Sn4TeSe3 in Pm, (001) surface, ending in half a plane of Sn over Se and, on the other side, ending in half a plane of Sn over 2 Se
functional: r²SCAN+rVV10
mean surface energy: 0.44 J/m²
mean tensile surface stress averaged over directions: 0.4 N/m

(0 0 1) Nb2MoRh surface in P4/mmm, No. 123, Rh termination above Nb and, on the other side, Nb termination above Mo
functional: r²SCAN
mean surface energy: 2.27 J/m²
mean tensile surface stress averaged over directions: 1.6 N/m

CsN3O4 in Pca21, (010) surface, ending in O over N and, on the other side, ending in O over O and O
functional: r²SCAN
mean surface energy: 0.10 J/m²
filled surface states above valence top: 0.21 eV
mean tensile surface stress averaged over directions: 0.0 N/m

BaCuSn2 in Cmcm, (010) surface, ending in Cu over 2 Sn and, on the other side, ending in Ba over Sn
functional: r²SCAN
mean surface energy: 0.78 J/m²
mean tensile surface stress averaged over directions: 0.1 N/m

Cu5Si in P-62m, (0001) surface, ending in Cu2Si over 3 Cu and, on the other side, ending in 3 Cu over Cu2Si
functional: r²SCAN
mean surface energy: 1.41 J/m²
mean tensile surface stress averaged over directions: 3.1 N/m

(2 0 -1) Ge2Sb2Te5 surface in Cm, No. 8, half a plane of Te termination above Sb and, on the other side, half a plane of Te termination above Te and Ge
functional: r²SCAN+rVV10
mean surface energy: 0.39 J/m²
mean tensile surface stress averaged over directions: -0.3 N/m

(1 0 0) L12 TaCo3 surface, TaCo termination above 2 Co and, on the other side, 2 Co termination above TaCo
functional: r²SCAN
mean surface energy: 2.73 J/m²
mean tensile surface stress averaged over directions: 2.1 N/m

(2 0 -1) Mg(NO3)3 surface in Cc, No. 9, O termination above O and N and, on the other side, O termination above Mg, O and N
functional: r²SCAN
mean surface energy: 0.079 J/m²
mean tensile surface stress averaged over directions: -0.1 N/m

(0001) Ti2GeC MAX phase surface, Ti termination above C and, on the other side, Ge termination above Ti
functional: r²SCAN
mean surface energy: 2.63 J/m²
mean tensile surface stress averaged over directions: 2.0 N/m

(10-11) SrNi2Rh3 surface in P6/mmm, No. 191, half a plane of Ni termination above Rh and, on the other side, half a plane of Ni termination above SrRh2
functional: r²SCAN
mean surface energy: 1.83 J/m²
mean tensile surface stress averaged over directions: 1.3 N/m

La5RuSn2 in Pbam, (110) surface, ending in Sn over 2 La and, on the other side, ending in La over La and Sn
functional: r²SCAN
mean surface energy: 0.90 J/m²
mean tensile surface stress averaged over directions: 0.9 N/m

(1 0 -1) Ti3Sn5S12 surface in Pm, No. 6, Sn termination above S, 2 S and Sn
functional: r²SCAN+rVV10
mean surface energy: 0.33 J/m²
empty surface states below conduction bottom: 0.32 eV
mean tensile surface stress averaged over directions: 0.1 N/m

Rb2NaCoF6 in Immm, (110) surface, ending in NaCoF4 over F and, on the other side, ending in F over 2 Rb
functional: r²SCAN+U
mean surface energy: 0.48 J/m²
filled surface states above valence top: 0.54 eV
mean tensile surface stress averaged over directions: 0.6 N/m

(2 1 0) In3AlAs4 surface in P-43m, No. 215, As termination above 2 In and, on the other side, As termination above InAl
functional: r²SCAN+rVV10
mean surface energy: 0.97 J/m²
mean tensile surface stress averaged over directions: 1.5 N/m

(10-11) BaNiO3-type BaTiSe3 surface, half a plane of Se termination above Ti and, on the other side, half a plane of Se termination above BaSe
functional: r²SCAN+rVV10
mean surface energy: 0.51 J/m²
mean tensile surface stress averaged over directions: 0.8 N/m

BaSrCu2O4 in Amm2, (100) surface, ending in SrCuO2 over BaCuO2 and, on the other side, ending in BaCuO2 over SrCuO2
functional: r²SCAN
mean surface energy: 0.87 J/m²
empty surface states below conduction bottom: 0.30 eV
mean tensile surface stress averaged over directions: 1.6 N/m

CaNi12B6 in R-3m, (11-20) surface, ending in 3 Ni over 2 Ni and, on the other side, ending in CaNi2B2 over 3 Ni
functional: r²SCAN
mean surface energy: 2.34 J/m²
mean tensile surface stress averaged over directions: 1.9 N/m

(3 1 -1) Ca4Al2Si2O11 surface in C2, No. 5, half a plane of O termination above 2 O and, on the other side, half a plane of O termination above CaO2
functional: r²SCAN
mean surface energy: 1.20 J/m²
mean tensile surface stress averaged over directions: 2.0 N/m

(1 1 1) Sr4Ir6O19 surface in I23, No. 197, O termination above SrO3 and, on the other side, 3 O termination above 6 O
functional: r²SCAN
mean surface energy: 1.24 J/m²
mean tensile surface stress averaged over directions: 0.4 N/m

(1 0 1) Sr2Rh4Sn3Sb surface in P-4m2, No. 115, half a plane of Sr termination above RhSb and, on the other side, half a plane of Sr termination above RhSn
functional: r²SCAN
mean surface energy: 1.05 J/m²
mean tensile surface stress averaged over directions: 0.8 N/m

(1 1 0) cubic Laves phase ScIr2 surface, half a plane of Ir termination above ScIr
functional: r²SCAN
mean surface energy: 2.28 J/m²
mean tensile surface stress averaged over directions: 2.2 N/m

(0001) Fe3Co2Al3 surface in R3m, No. 160, Al termination above Co and, on the other side, Fe termination above Al, Co and Fe
functional: r²SCAN
mean surface energy: 2.35 J/m²
mean tensile surface stress averaged over directions: 0.1 N/m

(1 1 1) Heusler ScPd2In surface, half a plane of Pd termination above In and, on the other side, half a plane of Pd termination above Sc
functional: r²SCAN
mean surface energy: 1.48 J/m²
mean tensile surface stress averaged over directions: 1.5 N/m

(1 1 0) CaIn surface in I4/mmm, No. 139, In termination above 2 Ca and, on the other side, Ca2In2 termination above In
functional: r²SCAN
mean surface energy: 0.71 J/m²
mean tensile surface stress averaged over directions: 1.1 N/m